Cs2Sn2Cl3Br3 (Pmm2), +1.2% biaxial strain in the (001) plane by PET-OMAD-S (machine-learned potential) → cell volume per atom 36.3 Å³/atom
Zr3Ti5Si8 (Pmm2), at 2 GPa by PET-OMAD-S (machine-learned potential) → cell volume per atom 15.3 Å³/atom